{"compound": "Ta3CrC4", "space_group": "P4/mmm, #123", "method": "DFT-r2SCAN", "density of states within about 0.4 eV of the Fermi level [states/eV per atom]": 0.334, "spin polarisation near the Fermi level [%]": 22.07, "largest spin moment on one atom [μB]": 2.514}
{"compound": "Ti2As", "space_group": "P31m, #157", "system": "Mo at the Ti position (11-fold site), 1 in 18", "method": "DFT-r2SCAN", "density of states within about 0.4 eV of the Fermi level [states/eV per atom]": 0.791}
{"compound": "Sc3As2Se", "space_group": "C2/c, #15", "method": "DFT-r2SCAN", "density of states within about 0.4 eV of the Fermi level [states/eV per atom]": 0.336}
{"compound": "TaMoS2Se2", "space_group": "P2/m, #10", "method": "rev-vdW-DF2", "density of states within about 0.4 eV of the Fermi level [states/eV per atom]": 0.535}
{"compound": "Sc6IrSb2", "space_group": "P31m", "system": "neutral Sb-on-Sc antisite (11-fold site), 27-atom cell", "method": "rev-vdW-DF2", "density of states within about 0.4 eV of the Fermi level [states/eV per atom]": 0.945}
{"compound": "Hf9BiSi5", "space_group": "C2/m, #12", "system": "far pair", "method": "OFR2", "density of states within about 0.4 eV of the Fermi level [states/eV per atom]": 0.608}
{"compound": "Ge2Si5C", "space_group": "P3m1", "method": "BEEF-vdW", "density of states within about 0.4 eV of the Fermi level [states/eV per atom]": 0.071}
{"compound": "CaYPd4Ga2", "space_group": "P-6m2, #187", "method": "DFT-r2SCAN", "density of states within about 0.4 eV of the Fermi level [states/eV per atom]": 0.457}
{"compound": "NiAl7", "space_group": "Fm-3m, #225", "system": "Zn at the Al position (next to 12 Al), 1 in 28", "method": "DFT-PBEsol", "density of states within about 0.4 eV of the Fermi level [states/eV per atom]": 0.440}
{"compound": "Ca2InGaN2", "space_group": "P4mm, #99", "method": "DFT-r2SCAN", "density of states within about 0.4 eV of the Fermi level [states/eV per atom]": 0.097}
{"compound": "MnCoPd2Ni8", "space_group": "I4mm, #107", "method": "DFT-PBEsol", "density of states within about 0.4 eV of the Fermi level [states/eV per atom]": 1.388, "spin polarisation near the Fermi level [%]": -44.45, "shear modulus (Hill average) [GPa]": 97.65, "Young's modulus (Hill average) [GPa]": 253.7, "highest zone-centre vibration of the computed cell [cm⁻¹]": 288.7, "largest spin moment on one atom [μB]": 3.201}
{"compound": "TaWS2Se2", "space_group": "R3m, #160", "system": "neutral W vacancy, 24-atom cell", "method": "rVV10", "density of states within about 0.4 eV of the Fermi level [states/eV per atom]": 0.662}
{"compound": "SnGe3Si", "space_group": "R3m, #160", "system": "Ga at the Sn position (site 1 of 2), 1 in 6", "method": "HSEsol", "density of states within about 0.4 eV of the Fermi level [states/eV per atom]": 0.078}
{"compound": "Pd8SnAs2", "space_group": "P-1, #2", "method": "DFT-PBEsol", "density of states within about 0.4 eV of the Fermi level [states/eV per atom]": 0.405}
{"compound": "HfZrV4", "space_group": "F-43m, #216", "method": "DFT-r2SCAN", "density of states within about 0.4 eV of the Fermi level [states/eV per atom]": 2.018}
{"compound": "Y5Sn3", "space_group": "P6_3/mcm, #193", "system": "La at the Y position (15-fold site), 1 in 20", "method": "DFT-PBEsol", "density of states within about 0.4 eV of the Fermi level [states/eV per atom]": 0.731}